clean W(110) surface, surface W atom (bonded to H and 10 W; level with the adsorbate-free surface's top heavy atom; one of 2 alike) beside the adsorbed product of the step SiH3(NiPr2) → SiH3* + NiPr2*, surface concentration Γ = 0.88 nm⁻²; r2SCAN on r2SCAN+rVV10 geometries (remark: the product may have lower forms); atoms-in-molecules (AIM) charge on W in the ground state -0.01 e; Bader atomic charge q(W) in the core-hole final state, hole charge counted -0.59 e